Computed values

homogeneous gas-phase protolytic reaction between BCl₂I and HI producing BClI₂ and HCl by r²SCAN-D4//ωB97X-D3(BJ) (remark: the same calculation in ωB97M-V missed its lab check on activation energies) -> H(TS) − H(separated reactants) at 298 K on the singlet (S = 0) surface 85.1 kJ mol⁻¹
4H-SiC (P63mc), Nb on Si's site, 4H polytype, quasi-cubic (k) Si site, charge -1, 2 unpaired electrons, no free-carrier scattering, 1e20 defects/cm³, averaged over directions by PBEsol (partly with r²SCAN force constants) + T-matrix and Boltzmann transport (remark: the same calculation in r2SCAN missed its lab check on dopants that give free carriers; the defect's scattering is probably a little low; leaves out scattering by the defect's spin or reorientation; rough, as its electronic state depends on the k-points; sensitive to a small gap between the defect's levels) -> lattice thermal conductivity reduction at 300 K 64 %, thermal resistivity increment ΔW (300 K) 4.3 m K/kW
Ru(CO)₅* dissociation to Ru(CO)₄* + CO* on CO-precovered Ru(0001) (3.8 CO nm⁻²), lateral cell area: 1.59 nm² by harmonic transition-state theory on RPBE//rev-vdW-DF2 (remark: a ligand is bound by another atom than usual; it may split as it lands; the saddle is mainly another motion than the bond's breaking; may be too fast, as any rise to the separated fragments isn't counted) -> log10 k_fwd (s⁻¹) at 200 °C 13.0, log10 k_fwd (s⁻¹) at 300 °C 13.1, log10 k_fwd (s⁻¹) at 400 °C 13.1
Al_Hf point defect close to the interface of amorphous HfO₂ on amorphous InGaZn₄O₇, d = 1.0 Å from interface 1 into a-HfO₂, local coordination 5 × O by TASK (remark: one site in one model; a metastable level in HSE06; the glass itself may hold the carrier; involves a charge at which the stack's own anions bond to each other; not converged with the cell's size; the same calculation in HSE06 missed its lab check) -> (+1/0) charge transition level above the a-InGaZn₄O₇ VBM 0.53 eV
reaction Si2H6* + Cl* → SiH3SiH2* + HCl* on Si-terminated IrSi(011) (axes b < a < c) precovered with 8.9 Cl per nm², lateral cell area: 1.57 nm² by RPBE//rev-vdW-DF2 -> activation energy relative to the separately adsorbed reactants 2.16 eV, activation barrier for the back reaction starting from separately adsorbed products 2.66 eV
a-InZnO (In:Zn = 2:1), Zn atom (neighbours O at 1.92, 1.94, 1.96 and 2.09 Å; nearest metal Zn at 2.97 Å; 2.47 Å from the defect) at interstitial H (charge +1; as a hydroxyl; nearest metals Zn at 2.4 Å, Zn at 2.5 Å, Zn at 2.5 Å, In at 2.8 Å and Zn at 2.9 Å) by HSE06 on r²SCAN geometries (remark: such values missed their lab check; a learned potential made the glass) -> ⁶⁷Zn NQCC (C_Q) 22.9 MHz, EFG asymmetry parameter η 0.43
amorphous In-Ga-Zn-O (In:Ga:Zn = 2:1:3), O atom (bonded to 1 In and 3 Zn; 3.41 Å from the defect) at an O vacancy holding one H (charge +1; as H on metal; the missing O was bonded to 2 In and 2 Zn; nearest metals Zn at 2.0 Å, In at 2.1 Å, In at 2.4 Å, Zn at 2.5 Å and Zn at 3.5 Å) by HSE06 on r²SCAN geometries (remark: such values missed their lab check; a learned potential made the glass) -> C_Q(¹⁷O) 1.79 MHz
Ge(111) terminated with 1 ML H (one per top Ge atom) and loaded with 0.8 HCl/nm², A = 1.25 nm² per surface cell by r²SCAN+rVV10 (remark: a rebuilt layer, which a real surface needn't reach; from a provisional projection) -> mean Cl-Ge ICOHP for added Cl bonded to 1 Ge -5.71 eV, average Cl–Ge ICOBI of added Cl atoms coordinated to 1 Ge 0.81
Zr-O bond breaking by OH⁻(aq) in ZrO₂ modeled as a Zr(OH)₂F-OZr(OH)₃ cluster, with 3 extra water molecules treated explicitly, 1 mol L⁻¹ etchant, via hydrolysis by PBE0-D3(BJ)/SMD//B3LYP-D4 (remark: this method missed its lab check; includes the metal's uptake of water; the metal may hold too few waters; forms with a further bridge, which can be much lower, were left out) -> free energy of the pre-reaction complex with respect to the isolated reactants at 25 °C -97.4 kJ mol⁻¹, Gibbs free energy of activation for Zr–O bond cleavage at 25 °C relative to the separated reactants -52.1 kJ mol⁻¹
reaction Mo(CH2CHCH2)Cp(CO)2* → MoCp(CO)2* + CH2CHCH2* on Mo(321) precovered with 10.8 H per nm², lateral cell area: 1.67 nm² by harmonic transition-state theory on optB88-vdW//rev-vdW-DF2 (remark: the same calculation in rev-vdW-DF2 missed its lab check on clean surfaces' barriers; may be too fast, as any rise to the separated fragments isn't counted) -> log10 of the probability of reaction per impinging gas molecule at 300 °C, provided the layer does not block it 0.0
amorphous In-Ga-Zn-O (In:Ga:Zn = 1:3:6), O atom (bonded to 1 In, 2 Ga and 1 Zn; 2.85 Å from the defect) at an O vacancy holding two H (charge +2; as one H on metal and a hydroxyl; the missing O was bonded to 2 Ga and 1 Zn; nearest metals Ga at 1.8 Å, Ga at 1.9 Å, Zn at 2.6 Å, Zn at 3.2 Å and Ga at 3.4 Å) by r2SCAN (remark: such values missed their lab check; a learned potential made the glass) -> C_Q(¹⁷O) -4.30 MHz, EFG asymmetry parameter η 0.87
C on N's site with added H near the interface of Si3N4 on the polar faces of GaN, 1.4 Å into the GaN from interface 1, the Ga face, (0001), of GaN against Si3N4 by r2SCAN (remark: one site in one model; its depth differs with its charge; this method missed its lab check) -> length of the N-H bond, charge 0 1.024 Å, harmonic N-H stretch frequency at charge 0 3379 cm^-1, anharmonically corrected N-H stretching frequency, q = 0 3218 cm^-1, harmonic N–D stretching frequency, charge state 0 2469 cm^-1, anharmonic N-D stretch wavenumber at charge state 0 2383 cm^-1
GaN, boron substitutional on gallium paired with a vacant gallium site (BGa–VGa), charge -2, C1 symmetry, local vibrational mode: the 3rd highest of 5 found about its light atoms, in a phonon gap by r2SCAN (remark: its lab check passed, but had no case like this; the defect has a further local mode, which wasn't calculated) -> harmonic vibrational frequency 450 cm^-1, harmonic LVM frequency for ¹⁰B instead of ¹¹B at the defect B site 454 cm^-1
WOF₄···CH₃CH₂OH precursor complex on the gas-phase protolysis pathway to WO(CH₃CH₂O)F₃ + HF, S = 0 by r²SCAN-D4//ωB97X-D3(BJ) (remark: not checked against measurements) -> enthalpy relative to the separated reactants at 298 K -87.6 kJ mol⁻¹
Ir(111), with a quarter layer of O in fcc hollows (2×2), C atom (bonded to H, C and 2 Co, and to Ir of the surface) of intact adsorbed dicobalt hexacarbonyl tert-butylacetylene, coverage 0.98 per nm² by RPBE ΔSCF on r²SCAN+rVV10 geometries (remark: not checked against measurements; at best metastable, as a reacted form is lower) -> core-level C 1s binding-energy shift (relative to C bonded to H, C and 2 Co in gaseous CCTBA, after adding the adsorbate-free surface's work function) -0.29 eV
aqueous cleavage of the Ge-Si bond of Ge(OH)-Si at a corner of a ten-atom cage cut from silicon and capped with H, as on a (111) face, with Si elsewhere (a cluster model of SiGe) by OH⁻, associative attack at 1 molar etchant, with 3 more water molecules included explicitly by LC-ωPBE-D3(BJ)/SMD//B3LYP-D4 (remark: this method missed its lab check) -> free energy of the pre-reaction complex with respect to the isolated reactants at 25 °C 7.9 kJ mol⁻¹, Gibbs free energy change at 25 °C from the separated reactants to transition state 1 (Ge-O bond-forming step) 71.5 kJ mol⁻¹, Gibbs free energy of the first intermediate (adduct) relative to the separated reactants at 25 °C 69.2 kJ mol⁻¹, relative Gibbs energy ΔG of INT2 (bond cleaved, incoming group bound to the central atom, 25 °C, separated reactants as zero) 83.9 kJ mol⁻¹, Gibbs energy ΔG of transition state 3 (hydrogen transfer step) with respect to infinitely separated reactants at 25 °C 112.4 kJ mol⁻¹, relative Gibbs energy of the post-reaction complex (25 °C, separated reactants as zero) 17.0 kJ mol⁻¹
amorphous In-Ga-Zn oxide (In:Ga:Zn = 5:1:6), Ga atom (bonded to 4 O; 3.85 Å from the defect) at interstitial H (charge -1; as H on metal; nearest metals In at 1.9 Å, In at 2.1 Å, Zn at 2.7 Å, Zn at 2.9 Å and In at 3.1 Å) by r2SCAN (remark: not checked against measurements; a learned potential made the glass; usually not the lowest form at this charge; without the cell's charged background, about 0.2 eV higher per unit of positive charge; with the core hole its sign may differ) -> initial-state Ga 1s binding energy relative to the average for gallium in the defect-free film -0.10 eV, initial-state Ga 1s core-level shift (CLS) from the same atom's binding energy in the pristine structure 0.04 eV
tetragonal SrTiO₃ (I4/mcm, #140), vacant titanium site (VTi), μ_tot(q = -1) = 1 μB, μ_tot(q = -2) = 0 μB, q = -1 in a metastable atomic configuration by DD-r²SCAN + one-dimensional multiphonon theory with HSE06 coupling (remark: one charge is never the lowest (negative U); depends on the cell's size; may include a distortion of the host itself; such values missed their lab check badly, and real capture can be far faster) -> σn (direct multiphonon, 300 K, q = -1) 2.4e-19 cm²
Ta (Im3̄m, #229), random substitution of tantalum by iridium, N_defects/N_sites = 3.0/100 by PBEsol -> d_min(Ir–Ir) 2.94 Å, closest Ir···Ta contact 2.73 Å, d_min(Ta–Ta) 2.77 Å
gas-phase dissociation Se(OiPr)2⁻ → Se(OiPr)⁻ + OiPr by ωB97M-V//ωB97X-D3(BJ) (remark: not checked against measurements) -> reaction energy for dissociation at 0 K 1.44 eV
amorphous In-Ga-Zn-O (In:Ga:Zn = 1:1:4), O atom (bonded to 1 In, 2 Ga and 1 Zn; 3.49 Å from the defect) at interstitial H (charge -1; as a hydroxyl; nearest metals Ga at 2.5 Å, Zn at 2.6 Å, Zn at 2.6 Å, Zn at 2.9 Å and Ga at 2.9 Å) by LAK on r²SCAN geometries (remark: such values missed their lab check; a learned potential made the glass; it may ionize in a larger cell; metals trap two of the electrons, and in HSE06 such forms are almost never as stable as charge +1) -> C_Q(¹⁷O) 2.43 MHz
(0001) surface of β-Si₃N₄ covered with NH₂ (6.0 nm⁻²) and NH (6.0 nm⁻²), reaction N-Zr(NH2)2(NMe2)* + NH3 → N-Zr(NH2)3* + HNMe2 (co-reactant's ligand exchange; following N-H* + Zr(NMe2)4 → N-Zr(NMe2)3* + HNMe2 and then N-Zr(NMe2)3* + NH3 → N-Zr(NH2)(NMe2)2* + HNMe2 and then N-Zr(NH2)(NMe2)2* + NH3 → N-Zr(NH2)2(NMe2)* + HNMe2; the grafted Zr is bonded to one N, one NH and one NH2 of the surface), lateral cell size 1.50 nm² by RPBE//r²SCAN+rVV10 (remark: not checked against measurements) -> reaction energy from separated reactants to separated products 0.10 eV, net energy change from isolated reactants to isolated products at the most favorable site examined -0.05 eV, ΔE_rxn from separated reactants to products still adsorbed on the surface 0.37 eV, energy of desorption of the volatile reaction product -0.27 eV
regular Si-O bond near the interface of SiO₂ on Si₀.₅Ge₀.₅(001) strained to Si, 0.6 Å into the Si0.5Ge0.5 from interface 1, total charge 0, reaction: Si-O + HF → Si-F + H-O by RPBE (remark: one path at one site in one model; not checked against measurements) -> energy change from the isolated neutral site and gaseous HF to the initial state 0.58 eV, apparent activation energy relative to the separated neutral site and gas-phase HF 1.51 eV, FS energy referenced to the separated reactants, neutral site and gas-phase HF 1.18 eV
the gas-phase oxidative addition Mo(CH2CHCHCH2)2 + Si2H6 → Mo(CH2CHCHCH2)2(SiH3)2 by ωB97X-D3(BJ) (remark: a species has a lower, rearranged form; the bond is only partly broken in the product) -> ΔS_rxn at 298 K and 1 bar -209.1 J/(mol K), vibrational zero-point term in ΔrH 21.6 kJ mol⁻¹
amorphous In-Ga-Zn oxide (In:Ga:Zn = 2:3:1), O atom (bonded to 2 Ga and 1 Zn; 1.67 Å from the defect) at interstitial H (charge +1; as a hydroxyl; nearest metals Ga at 2.5 Å, Ga at 2.6 Å, Ga at 2.6 Å, Zn at 2.7 Å and In at 2.8 Å) by r2SCAN (remark: such values missed their lab check; a learned potential made the glass; the sign means little, as η is near 1) -> C_Q(¹⁷O) -4.45 MHz, EFG asymmetry parameter η 0.97
a free-standing (110) film of 10 cation layers cut from rock salt (Fm-3m) ZnO, 2×2 cell, with 5 H2O taken up on each face per 51 Å² cell by PBEsol on r²SCAN+rVV10 geometries (remark: not checked against measurements) -> energy relative to bulk wurtzite (P63mc) and isolated H₂O at 0 K 145.9 meV per cation, polymorph energy of the parent crystal versus bulk wurtzite (P63mc) 226.5 meV per cation
Mg₃CdTe₄ (P4̄3m, #215), titanium substitutional on cadmium (TiCd), atomically ordered alloy by r²SCAN+rVV10 -> Ti–Te nearest-neighbour bond length for charge 0 2.81 Å, displacement of Ti from the lattice site in charge state 0 0.00 Å
SnO₂(110) (rutile), hydroxylated, with 4.7 terminal OH/nm² and 4.7 bridging OH/nm², Al atom (in C2H6Al; bonded to 2 C, and to 2 O of the surface) of the adsorbed product of the step O-H* + AlMe3 → O-AlMe2* + CH4, surface concentration Γ = 0.78 nm⁻² by PBEsol ΔSCF on r²SCAN+rVV10 geometries (remark: not checked against measurements; the product may have lower forms) -> ΔBE(Al 2p3/2) vs. Al bonded to 3 C in AlMe3(g) -1.26 eV
Nb(110) slab, initially bare, with Br surface coverage of 9.8 atoms per square nanometre, reaction Br(g) → Br(surface), A = 0.92 nm² per surface cell by rev-vdW-DF2//r²SCAN+rVV10 (remark: r2SCAN+rVV10 missed its lab check) -> average reaction energy from zero to this coverage -3.78 eV
polar orthorhombic (Pca21) ZrO2 with Tm on 12.5% of the cation sites and compensating vacancies on 3.12% of the O sites, stress-free, one quasi-random Zr28Tm4O62 cell, uniform polarization reversal through the tetragonal structure by HSE06 on r²SCAN+rVV10 geometries (remark: not checked against measurements; the reversed state isn't stable) -> barrier for reaching the tetragonal structure 8.1 meV per formula unit
polar orthorhombic HfO₂ (space group 29) with cation-site La at 6.25% and compensating O vacancies on 1.56% of the O sublattice, (001) layer under equibiaxial strain of -2%, one Hf₃₀La₂O₆₃ special quasi-random cell, domain-wall-free switching through Pbcm with oxygen displaced across the cation layers by r²SCAN+rVV10 -> mean anion displacement between the two polarization states, relative to the cations 0.682 Å, path-averaged dynamical charge of the anion -1.99 e
Si₂₈B₂₄N₅₄C₈H₁₀ model of amorphous SiBCN with 8 at.% hydrogen, reaction Si-N + CH3OH → Si-OCH3 + H-N of one molecule with one Si-N bond, single typical site: bond length 1.79 Å, Si under attack with 4 N neighbors, departing N with 3 Si neighbors and angles to the bond of 114° and 132° by PBE0-D3(BJ) on r²SCAN+rVV10 geometries (remark: the same calculation in r2SCAN+rVV10 missed its lab check on reaction energies; the glass is a bond-switching model; other bonds change too; this glass's gap and easiest reactions may be those of defects; the attacked bond doesn't fully break) -> overall reaction energy from the free gas molecule and guest-free glass to the product (negative if downhill) 1.54 eV